DFT results

orthorhombic CuHfPt [Cmcm] | derived from VASP (r2SCAN) and from the RPA on formation and cohesion (on r2SCAN's orbitals) | RPA formation energy minus that of the density functional: 0.06 eV atom⁻¹
Lu3FeCo2C3 [P42/mmc], double counting: fixed, bands: r2scan, kelvin: 600 | r2SCAN+DMFT at 600 K with a fixed double counting, paramagnetic | theoretical paramagnetic-phase band gap from dynamical mean-field theory: 0.0 eV | largest long-lived local moment along one axis in paramagnetic DMFT: 1.13 μ_B | largest single-axis instantaneous local moment from dynamical mean-field theory: 1.95 μ_B
monoclinic Cu5MoO4 [C2/c] | DFT (r2SCAN) | density: 5.06 g cm⁻³ | signed distance to the hull of all other phases (positive above): 183 meV/atom | atomization energy per atom: 4.45 eV atom⁻¹ | electronic density of states at the Fermi level N(EF): 0.28 per eV per atom
YV6W [P21/m] | DFT (r2SCAN) | heat of formation: 0.02 eV atom⁻¹
rhombohedral O2Zr3 [R3m] | DFT (r2SCAN) | volume per atom: 15.0 Å^3/atom
orthorhombic SiTi2Zn3 [Pmm2] | DFT (r2SCAN) | density: 6.02 g cm⁻³ | signed distance to the hull of all other phases (positive above): 65 meV/atom | atomization energy per atom: 3.44 eV atom⁻¹ | electronic density of states at the Fermi level N(EF): 0.57 per eV per atom
cubic GaW [Fd-3m] | DFT (r2SCAN) | density: 13.82 g cm⁻³ | signed distance to the hull of all other phases (positive above): 420 meV/atom | atomization energy per atom: 5.04 eV atom⁻¹ | electronic density of states at the Fermi level N(EF): 0.41 per eV per atom
monoclinic InSbSn3 [Cm] | r2SCAN+rVV10 | density: 5.64 g cm⁻³ | signed distance to the hull of all other phases (positive above): 30 meV/atom | atomization energy per atom: 3.22 eV atom⁻¹ | electronic density of states at the Fermi level N(EF): 0.00 per eV per atom
zinc-blende MnN [F-43m] | DFT-PBEsol | total magnetic moment per atom: 0.00 μB/atom
AgAsS [Pnma] | r2SCAN+rVV10 | B0: 57 GPa
(1 3 0) orthorhombic CuRhTa surface [Cmcm] | DFT (r2SCAN) | γ_surf: 2.22 J/m^2
YGa4N5 [Cmc21] | DFT (r2SCAN) | heat of formation: -0.86 eV atom⁻¹